Task: estimate the r2SCAN meta-GGA result for chalcopyrite MgGeAs₂.
Answer: bulk modulus 60 GPa

Q: What does r2SCAN meta-GGA give for LaCoCuAl₅ (Imm2, #44)?
A: The reflectance (450 nm) is 58 %, the reflectance (550 nm) is 57 %, the reflectance (633 nm) is 54 % and the reflectance (650 nm) is 53 %.

Q: What does r2SCAN meta-GGA give for LaRuGa₂ (P2₁/m, #11)?
A: The nearest neighbours (Ga–Ga) is 2.63 Å, the nearest neighbours (Ru–Ga) is 2.63 Å and the nearest neighbours (La–Ru) is 2.76 Å.

Q: What does r2SCAN meta-GGA give for Hf₂Be₁₇ (R-3m, #166)?
A: The interband ε2 (3 eV) is 16 and the interband ε2 (5 eV) is 12.

Q: What does r2SCAN meta-GGA give for Mn₂RuGe (F-43m, #216)?
A: The largest spin moment within a sphere is 3.52 μB.

Q: What does r2SCAN meta-GGA give for Li4ScSbO6 (C2)?
A: The distance to the next valence band is 0.16 eV.

Task: estimate the r2SCAN+U shifted to the HSE06 gap result for Cs₂TlUCl₈ (P2/m, #10).
Answer: refractive index at long wavelengths 1.73, electronic permittivity 3.00, refractive index at 589 nm 1.81, birefringence at long wavelengths 0.054, birefringence at 589 nm 0.027 and onset of direct absorption at 1 per μm 1.63 eV

Q: What does r2SCAN+rVV10 give for Cs₃Ag₂PuCl₈ (C2/m, #12)?
A: The energy above hull is 79 meV/atom, the cohesive energy is 3.50 eV/atom, the density is 4.03 g/cm³ and the formation energy with spin-orbit coupling is -1.858 eV/atom.